Task: estimate the G₀W₀@r2SCAN (with r2SCAN's spin-orbit coupling added) result for ordered Cd0.5Zn0.5In0.5Al0.5AsS (P2_1, no. 4).
Answer: calculated smallest direct gap from G0W0 with spin-orbit coupling 2.16 eV and calculated energy of the minimum direct gap above E_g in G₀W₀ with SO coupling 0.00 eV

Task: estimate the PBEsol result for C54 TiGe2 (001) (Fddd, no. 70).
Answer: work function φ 4.12 eV